DFT results

- amorphous Al2O3 with 7.2 OH groups/nm², C atom (bonded to 2 H and 2 C; C-C 1.52 to 1.53 Å) of intact adsorbed BuPO3H2, θ = 0.45 nm⁻²: PBEsol ΔSCF on r2SCAN+rVV10 geometries (remark: not checked against measurements; one small patch, and a learned potential made the glass; the surface is metastable, as it has a lower form) core-level C 1s binding-energy shift (relative to C bonded to 2 H and 2 C in gaseous BuPO3H2, 1.52 and 1.52 Å from its heavy neighbours) -0.75 eV